Calculated properties

Within HSE, the magnesium mercury telluride MgHgTe2 (space group Pmn2_1) (+1.5% [010] uniaxial strain, lateral dimensions fixed) is found to have a mean distance to the nearest neighbour of 2.821 Å, a shortest distance from Hg to its first shell of neighbours of 2.848 Å and a longest distance from Hg to its first shell of neighbours of 2.868 Å.